Sr2Sn3Bi3 in P-62m; r2SCAN+rVV10; mean interband ε2 from 800 to 2500 nm 16
SrAlSi in P-6m2; DFT (r2SCAN); mean interband ε2 from 800 to 2500 nm 8.1
LuB2C2 in P4/mbm; DFT (r2SCAN); mean interband ε2 from 800 to 2500 nm 8.7
Sc2RuGa8 in P4/mmm; DFT (r2SCAN); mean interband ε2 from 800 to 2500 nm 41
La4IrTe2S in P2/m; r2SCAN+rVV10; mean interband ε2 from 800 to 2500 nm 11
TaFeP in Pnma; DFT (r2SCAN); mean interband ε2 from 800 to 2500 nm 30
Pd2Cu in P6_3/mmc; DFT (r2SCAN); mean interband ε2 from 800 to 2500 nm 46
SrNiIrB2 in I-4m2; DFT (r2SCAN); mean interband ε2 from 800 to 2500 nm 20
La2Cu4AlSn3 in P-4m2; DFT (r2SCAN); mean interband ε2 from 800 to 2500 nm 23
YMgZr2N in P4/mmm; DFT (r2SCAN); mean interband ε2 from 800 to 2500 nm 20
PdPtGe2 in Pmn2_1; DFT (r2SCAN); mean interband ε2 from 800 to 2500 nm 30
NpOsPN in P4/nmm; DFT (r2SCAN); mean interband ε2 from 800 to 2500 nm 18
Sr2Pd3 in Cmce; DFT (r2SCAN); mean interband ε2 from 800 to 2500 nm 23
MgSb in Pnma; r2SCAN+rVV10; mean interband ε2 from 800 to 2500 nm 1.8
HfPS in Immm; DFT (r2SCAN); mean interband ε2 from 800 to 2500 nm 7.3
SrCo2AsP in I4mm; DFT (r2SCAN); mean interband ε2 from 800 to 2500 nm 21
La2ScPt4Ge3 in P-4m2; DFT (r2SCAN); mean interband ε2 from 800 to 2500 nm 29
Cu4ZnS4 in I-42m; DFT (r2SCAN); mean interband ε2 from 800 to 2500 nm 4.1
Ti2TaGaC2 in P6_3/mmc; DFT (r2SCAN); mean interband ε2 from 800 to 2500 nm 34
Ho3Ir2Ge3 in Cmcm; DFT (r2SCAN); mean interband ε2 from 800 to 2500 nm 27
La2Pd4AsP3 in P-4m2; DFT (r2SCAN); mean interband ε2 from 800 to 2500 nm 33
Sc5PTe4 in R-3m; DFT (r2SCAN); mean interband ε2 from 800 to 2500 nm 12
GdFe4Al8 in I4/mmm; DFT (r2SCAN); mean interband ε2 from 800 to 2500 nm 33
Ba2PdP2 in C2/m; r2SCAN+rVV10; mean interband ε2 from 800 to 2500 nm 11
SrCoPH in P4/nmm; DFT (r2SCAN); mean interband ε2 from 800 to 2500 nm 6.0
Sc2FeB6 in Pbam; DFT (r2SCAN); mean interband ε2 from 800 to 2500 nm 20
BaPd4Ag8 in I4/mmm; DFT (r2SCAN); mean interband ε2 from 800 to 2500 nm 34
TiCu2Au3 in P4/mmm; DFT (r2SCAN); mean interband ε2 from 800 to 2500 nm 40
NiRh2S4 in Imma; DFT (r2SCAN); mean interband ε2 from 800 to 2500 nm 32
MgZr9In2 in P4/mmm; DFT (r2SCAN); mean interband ε2 from 800 to 2500 nm 51
Y3ZnAl2 in P-3m1; DFT (r2SCAN); mean interband ε2 from 800 to 2500 nm 16
Ba4SrInGa5 in P-6m2; DFT (r2SCAN); mean interband ε2 from 800 to 2500 nm 26